First-principles data

| formula | space group | case | method | result |
|---|---|---|---|---|
| Ge2STe | Cm | -4.5% uniaxial strain along [010], other dimensions held | DFT-PBEsol | strain energy E_s 18.39 meV/atom; axial stress under uniaxial loading (tensile positive) -5.781 GPa |
| InGa2P3 | P3m1 | -3.6% biaxial strain in the (11-20) plane | DFT-PBE | strain energy E_s 28.73 meV/atom; half-trace of the in-plane stress tensor (compression negative) -5.771 GPa |
| Mg14SiBi | Amm2 | -0.75% biaxial strain in the (001) plane | PET-OMAD-S (machine-learned potential) | strain energy E_s 0.557 meV/atom; half-trace of the in-plane stress tensor (compression negative) -0.531 GPa |
| rhombohedral ordered In0.8Ga0.2Sb | No. 160 | uniaxially strained by +0.5% along [11-20] | DFT-PBE | strain energy E_s 0.135 meV/atom; axial stress under uniaxial loading (tensile positive) 0.259 GPa |
| alpha-O2Pt | No. 186 | ε = -3% along [1-100], all other strain components zero | PBE+D3(BJ) | strain energy E_s 12.29 meV/atom; axial stress under uniaxial loading (tensile positive) -10.40 GPa |
| TaNbN2 | Amm2 | -1% uniaxial strain along [100] | MACE-MPA-0 (machine-learned potential) | strain energy E_s 1.428 meV/atom; axial stress under uniaxial loading (tensile positive) -4.192 GPa |
| B11 TiAg | P4/nmm | +1.5% uniaxial strain along [100], other dimensions held | EAM (force field) | strain energy E_s 1.772 meV/atom; axial stress under uniaxial loading (tensile positive) 1.974 GPa |
| h-BN | No. 194 | ε = +3.6% along [1-100], all other strain components zero | DFT (LDA) | strain energy E_s 30.42 meV/atom; axial stress under uniaxial loading (tensile positive) 30.57 GPa |